Computed values

Crystal	Symmetry	Method	Result
CaAl2Si6O16	P1	DFT-r2SCAN	effective hole mass along a direction tilted 9° from the normal to the a–b plane 3.8 m_0; effective mass of holes at 10° to the a-axis 44 m_0
C12H12N2O8U	P-1	r2SCAN+rVV10	effective mass of holes in a direction inclined at 8° to [111] 3.2 m_0; effective mass of holes at 3° to the a-axis 4.5 m_0; effective mass of holes in a direction inclined at 17° to [01−1] 22 m_0
FNb2O7Ta	Cmmm	DFT-r2SCAN	m*h,∥c 1.4 m_0; hole effective mass along the a axis 2.4 m_0; hole effective mass along the b axis 5.8 m_0
NaPuWO4(SeO4)	I-4	DFT-r2SCAN	m* of holes parallel to the (001) plane 16 m_0
Zr2ON2	P1	DFT-r2SCAN	effective mass of holes in a direction inclined at 16° to [1−10] 1.5 m_0; effective hole mass along a direction tilted 16° from the normal to the a–b plane 1.6 m_0; effective mass of holes in a direction inclined at 4° to [110] 4.4 m_0
C6H7N3O	C2/c	r2SCAN+rVV10	hole effective mass along the b axis 2.7 m_0; effective hole mass along a direction tilted 3° from the c axis 12 m_0
Ni3O24P6Sb2V	R3	r2SCAN+U	m* of holes parallel to the (001) plane 24 m_0
CrLiS4Zr	Imma	DFT-r2SCAN	hole effective mass along the a axis 1.8 m_0; m*h,∥c 2.4 m_0; hole effective mass along the b axis 3.1 m_0
N3O9Yb	P2_1/c	r2SCAN+rVV10	hole effective mass along the b axis 2.6 m_0
IrPaS4	Cccm	DFT-r2SCAN	m*h,∥c 0.65 m_0; hole effective mass along the a axis 0.86 m_0; hole effective mass along the b axis 4.4 m_0
CaMoO6Y2	P1	r2SCAN+U	effective hole mass along a direction tilted 6° from the normal to the a–b plane 7.7 m_0; mh* (18° from b) 22 m_0
NaP	P2_12_12_1	DFT-r2SCAN	hole effective mass along the a axis 0.60 m_0; m*h,∥c 0.83 m_0; hole effective mass along the b axis 1.7 m_0
CrCsH6Na2	Pnnm	DFT-r2SCAN	m*h,∥c 49 m_0
Na2LiZnBr5	Cmc21	r2SCAN+rVV10	hole effective mass along the a axis 0.73 m_0; hole effective mass along the b axis 29 m_0
LaAgTiO4	P4/nmm	DFT-r2SCAN	m* of holes parallel to the (001) plane 1.0 m_0
C13H8ClNO4	Cc	r2SCAN+rVV10	hole effective mass along the b axis 4.0 m_0; effective mass of holes at 3° to the a-axis 8.8 m_0
LiBaAgSiS4	I-4	DFT-r2SCAN	m* of holes parallel to the (001) plane 0.82 m_0; m*h,∥c 1.0 m_0
As4Ba2Fe2O11	I4/mcm	r2SCAN+U	m* of holes parallel to the (001) plane 12 m_0; m*h,∥c 0.81 m_0
CdO5Se2	C2/c	DFT-r2SCAN	effective hole mass along a direction tilted 19° from the normal to the a–b plane 1.7 m_0; effective mass of holes at 19° to the a-axis 2.3 m_0; hole effective mass along the b axis 6.7 m_0
MgO6PdTe	P-31c	DFT-r2SCAN	m* of holes parallel to the (001) plane 4.8 m_0; m*h,∥c 2.1 m_0
Na3Y3MoO8	C2/m	r2SCAN+U	effective hole mass along a direction tilted 9° from the normal to the a–b plane 33 m_0
F4RbSc	Cmcm	DFT-r2SCAN	m*h,∥c 3.3 m_0; hole effective mass along the b axis 4.4 m_0; hole effective mass along the a axis 19 m_0
Ho3NdS6	P2_1/m	DFT-r2SCAN	effective mass of holes in a direction inclined at 3° to [10−1] 0.35 m_0; hole effective mass along the b axis 1.4 m_0; effective mass of holes in a direction inclined at 4° to [101] 2.0 m_0
C8H12CoN2O4S	Pmc2_1	r2SCAN+rVV10	m*h,∥c 3.9 m_0; hole effective mass along the b axis 13 m_0